a V_O–2H complex near the a-Al2O3/monolayer WSe2 interface (depth in a-Al2O3 = 1.7 Å, relative to interface 1) was studied in HSE06+D3(BJ) (remark: one site in one model; a metastable level; includes a wider rearrangement of the stack; this method missed its lab check), where its E(+2/+1) − E_v, 1L-WSe2 equals 1.39 eV and its E(+1/0) − E_v, 1L-WSe2 equals 0.23 eV.